Calculated properties

BEEF-vdW predicts that triclinic Zr4Pt2NiPd (space group P1) has a mean density of states in a window of roughly ±0.4 eV centred on E_F of 0.851 states/eV per atom.
DFT-PBEsol gives orthorhombic Fe2Pt3Al (space group Cmmm) (ferromagnetic configuration) a mean density of states in a window of roughly ±0.4 eV centred on E_F of 0.709 states/eV per atom, a spin polarisation in the vicinity of the Fermi level of -53.30 % and a largest single-site spin moment (m_max) of 2.913 μB.
hybrid DFT (HSE06) predicts that tetragonal Y4RuNi3 (space group I4/mmm) has a mean density of states in a window of roughly ±0.4 eV centred on E_F of 0.481 states/eV per atom.
HSE12 gives hexagonal Pd5AuSn3 (space group P63/mcm) (at 7.5 gigapascals) a mean density of states in a window of roughly ±0.4 eV centred on E_F of 0.218 states/eV per atom.